According to GGA-PBEsol, EuIO4P2 (#123) has a net moment of 0.79 μB per atom.
At the v2-sregTM level, MnAl2 (P4/mmm) shows a net moment of 0.51 μB per atom.
At the HSE level, Fe2Co (I4/mmm) (at 16 GPa) shows a net moment of 2.54 μB per atom.
At the GGA-PBEsol level, NiCu intermetallic (#38) shows a net moment of 0.10 μB per atom.
At the r²SCAN+rVV10 level, MnFe2Co3 intermetallic (#123) ((110) biaxial strain, ε = -1.2%) shows a net moment of 2.33 μB per atom.
According to r²SCAN+rVV10, Mn2RhB2 (Cmmm) has a net moment of 1.32 μB per atom.
At the r²SCAN+SOC level, ZrTaFe2 intermetallic (#123) shows a net moment of 0.33 μB per atom.
At the r²SCAN level, Rb2MnCl4 (rubidium manganese chloride) (#139) shows a net moment of 0.00 μB per atom.
According to HISS, HgRhF6 (R-3) has a net moment of 0.12 μB per atom.
According to GGA-PBEsol, MnIr intermetallic (#51) has a net moment of 0.00 μB per atom.
According to HSE, Fe6AlGe (iron aluminum germanide) (#123) has a net moment of 2.14 μB per atom.
At the DFT-LDA level, TaCo3 intermetallic (#59) shows a net moment of 0.54 μB per atom.
At the N12 level, TaVIr2O8 (tantalum vanadium iridium oxide) (#71) ((001) biaxial strain, ε = +0.5%) shows a net moment of 0.00 μB per atom.
At the GGA-PBEsol level, Mo2Rh3Ni intermetallic (#187) (remark: doubtful) shows a net moment of 0.06 μB per atom.
At the GGA-PBEsol level, MnInCd intermetallic (#47) (keeping the MnInAl lattice) shows a net moment of 0.00 μB per atom.
At the HSE level, Ruddlesden-Popper Fe2O6Sr3 (remark: not the ground state) shows a net moment of 0.91 μB per atom.